Q: What does rev-vdW-DF2 give for Zn replacing one Sn atom in isolated 1L puckered SnSe (remark: such values missed their lab check)?
A: The transition level above valence band (0/-2) is 1.28 eV, the transition level below conduction band (0/-2) is -0.27 eV and the transition level relative to the vacuum level (0/-2) is -3.25 eV.

Task: estimate the DD-RSH-CAM result for an oxygen interstitial defect in wurtzite GaN (remark: a lower state may be missing; this method missed its lab check).
Answer: transition level above valence band (+1/0) 1.62 eV, transition level below conduction band (+1/0) 2.02 eV, transition level above valence band (0/-2) 3.19 eV and transition level below conduction band (0/-2) 0.44 eV

Q: What does HISS give for a carbon interstitial defect in wurtzite AlN (total magnetic moment 0 μB for q = +2 and 1 μB for q = +1, metastable configuration at q = +2) (remark: this method missed its lab check)?
A: The transition level above valence band (+2/+1) is 2.53 eV and the transition level below conduction band (+2/+1) is 4.09 eV.

Task: estimate the HSE06 result for a magnesium interstitial defect in polar orthorhombic HfO$_2$ [No. 29] (remark: the carriers may be the host's own; a lower state may be missing; the host's gap may be too narrow; this method missed its lab check).
Answer: transition level above valence band (+2/0) 5.00 eV and transition level below conduction band (+2/0) 1.07 eV

Task: estimate the r²SCAN with HSE06 band edges result for substitutional zinc in diamond (C) (remark: the host's gap may be too narrow).
Answer: transition level above valence band (+1/0) 1.16 eV, transition level below conduction band (+1/0) 4.14 eV, transition level above valence band (0/-1) 2.11 eV and transition level below conduction band (0/-1) 3.19 eV

Task: estimate the HSE06 result for beryllium incorporated on the gallium sublattice in GaAl$_7$N$_8$ [No. 8] (ordered phase of the alloy) (remark: the host's gap may be too narrow; not checked against measurements).
Answer: transition level above valence band (0/-1) 1.03 eV and transition level below conduction band (0/-1) 4.20 eV

Task: estimate the r2SCAN result for germanium incorporated on the silicon sublattice in β-Si$_3$N$_4$ (M$_{tot}$ = 1 μ_B at q = -1, M$_{tot}$ = 0 μ_B at q = -2) (remark: one charge is never the lowest (negative U); it has rearranged away from the named sites; this method missed its lab check).
Answer: transition level above valence band (-1/-2) 3.10 eV and transition level below conduction band (-1/-2) 1.89 eV

Task: estimate the r²SCAN+rVV10 + SOC result for Ga on Sn's site in free-standing monolayer 1T-SnS2 (remark: such values missed their lab check).
Answer: transition level above valence band (+1/-1) 0.68 eV, transition level below conduction band (+1/-1) 1.28 eV and transition level relative to the vacuum level (+1/-1) -6.43 eV

Task: estimate the DD-RSH-CAM result for beryllium incorporated on the scandium sublattice in ScAl$_7$N$_8$ [No. 8] (ordered phase of the alloy) (remark: a lower state may be missing; this method missed its lab check).
Answer: transition level above valence band (0/-1) 1.94 eV and transition level below conduction band (0/-1) 4.07 eV

Task: estimate the DD-RSH-CAM result for rhodium incorporated on the titanium sublattice in tetragonal BaTiO$_3$ [No. 99] (remark: the perfect host is probably unstable at 0 K; less sure for a partly filled d or f shell).
Answer: transition level above valence band (-1/-2) 2.95 eV, transition level below conduction band (-1/-2) 1.40 eV, transition level above valence band (-2/-3) 3.58 eV and transition level below conduction band (-2/-3) 0.78 eV

Task: estimate the rev-vdW-DF2 result for Cl on Se's site beside a vacancy of Se across the layer in free-standing monolayer 2H-WSe2 (remark: such values missed their lab check).
Answer: transition level above valence band (+1/0) 0.56 eV, transition level below conduction band (+1/0) 1.04 eV, transition level relative to the vacuum level (+1/0) -4.76 eV, transition level above valence band (0/-1) 1.40 eV, transition level below conduction band (0/-1) 0.20 eV and transition level relative to the vacuum level (0/-1) -3.92 eV

Q: What does DD-r²SCAN give for substitutional nitrogen in diamond cubic Si [No. 227] (lowest-energy configuration for each charge state)?
A: The transition level above valence band (0/-1) is 0.90 eV, the pressure coefficient of the transition level's height above the valence band (0/-1) is -17 meV/GPa and the pressure coefficient of the transition level's depth below the conduction band (0/-1) is 0 meV/GPa.

Task: estimate the DD-RSH-CAM result for copper incorporated on the arsenic sublattice in α-As$_2$Se$_3$ (site 4e (3 × Se, mean bond length 2.43 Å)) (remark: less sure for a partly filled d or f shell; this method missed its lab check).
Answer: transition level above valence band (+2/-1) 0.60 eV, transition level below conduction band (+2/-1) 1.58 eV, transition level above valence band (-1/-2) 1.69 eV and transition level below conduction band (-1/-2) 0.50 eV

Task: estimate the r²SCAN with HSE06 band edges result for a ruthenium interstitial defect in c-BN (remark: a lower state may be missing; not converged with the cell's size; less sure for a partly filled d or f shell; a charge may not be stable; the host's gap may be too narrow).
Answer: transition level above valence band (+1/0) 3.87 eV and transition level below conduction band (+1/0) 1.92 eV

Q: What does rev-vdW-DF2 give for B_In in free-standing monolayer InSe (remark: such values missed their lab check)?
A: The transition level above valence band (+2/+1) is -0.64 eV, the transition level below conduction band (+2/+1) is 2.11 eV, the transition level relative to the vacuum level (+2/+1) is -6.80 eV, the transition level above valence band (+1/0) is -0.17 eV, the transition level below conduction band (+1/0) is 1.63 eV and the transition level relative to the vacuum level (+1/0) is -6.33 eV.

Task: estimate the HSE06 result for fluorine incorporated on the arsenic sublattice in cubic GaAs (remark: spin-orbit coupling matters here, and is left out).
Answer: transition level above valence band (+2/0) 0.54 eV and transition level below conduction band (+2/0) 0.81 eV